Computed values

Calculations on a surface Co atom (bonded to H and 9 Co, and to C of the adsorbate; 0.1 Å above the adsorbate-free surface's top heavy atom) beside reacted RuCp2 (split into C10H9Ru (on Co) and H (on Co)) on bare Co(0001) (coverage 1.19 per nm²) with PBEsol ΔSCF on r2SCAN+rVV10 geometries (remark: its lab check passed, but had no case like this; other products may be lower; about the mean of a spin-split line) yield a Co 2p3/2 BE shift from the substrate signal of -0.22 eV.
Calculations on a surface Co atom (bonded to 7 Si, and to Si of the adsorbate; 0.5 Å below the adsorbate-free surface's top heavy atom) beside reacted SiH2(NEt2)2 (split into C8H21N2Si (on Co and Si) and H (on Co)) on clean CoSi2(111) surface with Si–Co–Si trilayer termination (coverage 0.91 per nm²) with RPBE ΔSCF on r2SCAN+rVV10 geometries (remark: its lab check passed, but had no case like this; other products may be lower) yield a Co 2p3/2 BE shift from the substrate signal of 0.30 eV.